La3AsTe3 (I4_132, #214) by r2SCAN+rVV10 → net spin moment 0.00 μB per atom
yttrium arsenate (P2_1/c, #14) by a search for surface states (r2SCAN) → surface band gap (semilocal DFT) 4.61 eV